DFT results

## reaction CHFClI(g) + e⁻ → CHFCl⁻(g) + I(g)
PBE0-D3(BJ)//ωB97X-D3(BJ) results
remark: not checked against measurements
thermochemical threshold energy at 0 K: 1.10 eV

## gas-phase dissociative ionization e⁻ + B(tBu)Cl2 → BCl2⁺ + tBu + 2 e⁻
ωB97M-V//ωB97X-D3(BJ) results
remark: not checked against measurements
thermochemical threshold energy at 0 K: 11.40 eV

## electron-induced loss of a singly charged fluorine cation from gas-phase CF<sub>3</sub>Br leaving neutral CF<sub>2</sub>Br and 2 free electrons
r2SCAN-D4//ωB97X-D3(BJ) results
thermochemical threshold energy at 0 K: 22.58 eV

## the gas-phase dissociative ionization e⁻ + SiMe3(NH2) → SiMe2(NH2) + CH3⁺ + 2 e⁻
ωB97M-V//ωB97X-D3(BJ) results
remark: not checked against measurements
thermochemical threshold energy at 0 K: 13.70 eV

## gas-phase dissociative electron attachment e⁻ + MgMeCl → MgCl⁻ + CH3
ωB97M-V//ωB97X-D3(BJ) results
remark: not checked against measurements
thermochemical threshold energy at 0 K: 1.21 eV

## the gas-phase ion-pair formation e⁻ + Mo(NtBu)2Cl2 → Mo(NtBu)Cl2⁻ + NtBu⁺ (rearranged) + e⁻
PBE0-D3(BJ)//ωB97X-D3(BJ) results
remark: not checked against measurements; a ground state's spin is unsure
thermochemical threshold energy at 0 K: 8.85 eV

## the gas-phase dissociative ionization e⁻ + SnCl(OMe) → SnCl⁺ + OCH3 + 2 e⁻
CCSD(T)//ωB97X-D3(BJ) results
remark: not checked against measurements
thermochemical threshold energy at 0 K: 10.69 eV

## the gas-phase ion-pair formation e⁻ + MgH(NH2) → MgH⁺ + NH2⁻ + e⁻
B2GP-PLYP-D3(BJ)//ωB97X-D3(BJ) results
remark: not checked against measurements
thermochemical threshold energy at 0 K: 9.91 eV

## gas-phase ion-pair formation e⁻ + InHEt → InH⁻ + C2H5⁺ + e⁻
CCSD(T)//ωB97X-D3(BJ) results
remark: not checked against measurements
thermochemical threshold energy at 0 K: 8.67 eV

## gas-phase dissociative electron attachment e⁻ + SiF3(OiPr) → SiF3⁻ + OiPr
CCSD(T)//ωB97X-D3(BJ) results
remark: not checked against measurements
thermochemical threshold energy at 0 K: 3.20 eV

## gas-phase dissociative electron attachment e⁻ + Mo(iPrCp)H2 → MoH2⁻ + iPrCp
ωB97M-V//ωB97X-D3(BJ) results
remark: not checked against measurements
thermochemical threshold energy at 0 K: 2.50 eV

## gas-phase dissociative electron attachment e⁻ + TaO(OMe) → Ta(OMe) + O⁻
PBE0-D3(BJ)//ωB97X-D3(BJ) results
remark: not checked against measurements
thermochemical threshold energy at 0 K: 6.71 eV

## gas-phase dissociative ionization e⁻ + Al(C5Me5)Me → Al(C5Me5) + CH3⁺ + 2 e⁻
ωB97M-V//ωB97X-D3(BJ) results
remark: not checked against measurements
thermochemical threshold energy at 0 K: 10.74 eV

## the gas-phase dissociative electron attachment e⁻ + AlF2I → AlFI + F⁻
ωB97M-V//ωB97X-D3(BJ) results
remark: not checked against measurements
thermochemical threshold energy at 0 K: 3.22 eV

## gas-phase dissociative electron attachment e⁻ + IrCp(C2Me2)(CO) → IrCp(CO)⁻ + MeC≡CMe, C2Me2: 2-butyne
B2GP-PLYP-D3(BJ)//ωB97X-D3(BJ) results
remark: not checked against measurements
thermochemical threshold energy at 0 K: 1.00 eV

## TeOCl<sub>2</sub> + O⁻ channel of DEA to gaseous TeO<sub>2</sub>Cl<sub>2</sub>
B2GP-PLYP-D3(BJ)//ωB97X-D3(BJ) results
remark: not checked against measurements
thermochemical threshold energy at 0 K: 0.54 eV

## gas-phase ion-pair dissociation e⁻ + C<sub>2</sub>H<sub>5</sub>Cl → CH<sub>3</sub>CHCl⁺ + H⁻ + e⁻, parent molecule: chloroethane
r2SCAN-D4//ωB97X-D3(BJ) results
remark: not checked against measurements
thermochemical threshold energy at 0 K: 11.10 eV

## gas-phase dissociative ionization e⁻ + BMeI → BI⁺ + CH3 + 2 e⁻
PBE0-D3(BJ)//ωB97X-D3(BJ) results
remark: not checked against measurements
thermochemical threshold energy at 0 K: 12.29 eV

## gas-phase electron-impact dissociative ionization e + TaH<sub>2</sub>Cl<sub>2</sub> → TaHCl<sub>2</sub>⁺ + H + 2e
CCSD(T)//ωB97X-D3(BJ) results
remark: not checked against measurements
thermochemical threshold energy at 0 K: 10.82 eV

## gas-phase ion-pair dissociation e⁻ + SiCl<sub>2</sub> → SiCl⁺ + Cl⁻ + e⁻
PBE0-D3(BJ)//ωB97X-D3(BJ) results
remark: not checked against measurements
thermochemical threshold energy at 0 K: 8.33 eV

## gas-phase electron-impact dissociative ionization e + Sn(SiCl<sub>3</sub>)Cl<sub>3</sub> → Sn(SiCl<sub>3</sub>)Cl<sub>2</sub>⁺ + Cl + 2e
r2SCAN-D4//ωB97X-D3(BJ) results
remark: not checked against measurements
thermochemical threshold energy at 0 K: 11.38 eV

## reaction GeO<sub>2</sub>(g) + e⁻ → GeO⁻(g) + O(g)
ωB97M-V//ωB97X-D3(BJ) results
remark: not checked against measurements
thermochemical threshold energy at 0 K: 2.59 eV

## gas-phase dissociative electron attachment e⁻ + PtHMe3 → PtHMe2 + CH3⁻
CCSD(T)//ωB97X-D3(BJ) results
remark: not checked against measurements
thermochemical threshold energy at 0 K: 1.83 eV

## gas-phase dissociative electron attachment e⁻ + GeCl2(NEtMe) → GeCl(NEtMe) + Cl⁻
r2SCAN-D4//ωB97X-D3(BJ) results
remark: not checked against measurements
thermochemical threshold energy at 0 K: -1.36 eV

## the gas-phase ion-pair formation e⁻ + Co(OAc)2 → Co(OAc)⁺ + OAc⁻ + e⁻
B2GP-PLYP-D3(BJ)//ωB97X-D3(BJ) results
remark: not checked against measurements
thermochemical threshold energy at 0 K: 8.96 eV

## CF<sub>2</sub>I + H⁻ channel of DEA to gaseous CHF<sub>2</sub>I
CCSD(T)//ωB97X-D3(BJ) results
remark: not checked against measurements
thermochemical threshold energy at 0 K: 3.46 eV

## electron-induced loss of a singly charged chlorine cation from gas-phase NCl<sub>3</sub> leaving neutral NCl<sub>2</sub> and 2 free electrons
PBE0-D3(BJ)//ωB97X-D3(BJ) results
remark: not checked against measurements
thermochemical threshold energy at 0 K: 14.33 eV

## gas-phase dissociative electron attachment e⁻ + Mg(OH)(OMe) → Mg(OH)⁻ + OCH3
PBE0-D3(BJ)//ωB97X-D3(BJ) results
remark: not checked against measurements
thermochemical threshold energy at 0 K: 2.65 eV

## the gas-phase dissociative electron attachment e⁻ + SiCl(OMe) → Si(OMe) + Cl⁻
B2GP-PLYP-D3(BJ)//ωB97X-D3(BJ) results
remark: not checked against measurements
thermochemical threshold energy at 0 K: 1.08 eV

## gas-phase ion-pair dissociation e⁻ + TaH<sub>2</sub>Cl → TaHCl⁺ + H⁻ + e⁻
B2GP-PLYP-D3(BJ)//ωB97X-D3(BJ) results
remark: not checked against measurements
thermochemical threshold energy at 0 K: 10.08 eV

## e + Re(OH) → Re+ + OH- + e (ion-pair production, gas phase)
r2SCAN-D4//ωB97X-D3(BJ) results
remark: not checked against measurements; includes a large, rough spin-orbit shift
thermochemical threshold energy at 0 K: 9.54 eV

## the gas-phase dissociative ionization e⁻ + TaMeCl4 → TaCl4⁺ + CH3 + 2 e⁻
PBE0-D3(BJ)//ωB97X-D3(BJ) results
remark: not checked against measurements
thermochemical threshold energy at 0 K: 9.45 eV